| Crystal | Symmetry | experiment | Theory | Formation enthalpy [eV atom⁻¹] |
|---|---|---|---|---|
| AuCl | I4_1/amd | formation enthalpy = -35.2 kJ/mol (298 K) | HSE06 | -0.3 |
| Sn6Pd2Li | P4/mbm | - | r2SCAN | -0.3 |
| FeMn2LiO4 | I-4 | - | r²SCAN+U | -1.9 |
| KMnBr4 | I41/a | - | r2SCAN | -1.2 |